Formula & Symmetry & Method & Result \\
\hline
Ra3(O2)F4 & C2/m & r2SCAN+rVV10 & net magnetization 0.0 Bohr magnetons per atom \\
Sc2HfFe6 & I41/amd & DFT-r2SCAN & highest magnetic moment on any atom 2.48 Bohr magnetons; magnetic polarization J 0.92 T; abs(P(E_F)) 32 %; energy of the lowest non-ferromagnetic order relative to the ferromagnetic state 95 meV per magnetic atom \\
Ba12Mg3Ir2 & Immm & DFT-r2SCAN & heat of formation -0.1 eV atom⁻¹ \\
La2CuAuSe4 & Pma2 & DFT-HSE06 & calculated band-gap energy 1.7 eV \\